Calculated properties

orthorhombic copper germanium selenide was studied in r2SCAN, where its plasma frequency ωp equals 1.20 eV, its root-mean-square Fermi velocity equals 3.17 ×10⁵ m/s, its product of resistivity and mean free path equals 118 ×10⁻¹⁶ Ω m², its minimum plasma frequency equals 0.83 eV, its largest intraband plasma frequency equals 1.65 eV and its resistivity scaling figure of merit ρλ for the best axis equals 65.7 ×10⁻¹⁶ Ω m².
Within r2SCAN, AgCoBa₂N (P4/mmm) is found to have a bulk modulus B of 55 GPa.